Computed values

geminal-silanol-terminated α-quartz SiO₂(0001) (9.7 OH nm⁻²), etch step (*O)SiF3 + H(g) → *O• + SiHF3(g) (H• breaking the last Si-O back bond, from the Si side; once the site has reacted with 1 HF), periodic slab with a lateral area of 1.44 nm²
functional: HSE06-D3(BJ)//r²SCAN+rVV10
remark: this method missed its lab check on barriers; a lower path may exist; semilocal DFT tends to lower or remove radicals' barriers
activation barrier (from the adsorbed state): 1.85 eV
transition-state energy (relative to the separated reactants): 1.84 eV
reverse barrier (from the adsorbed products): 0.16 eV
overall barrier (largest rise from any state to a later one, desorption included): 2.10 eV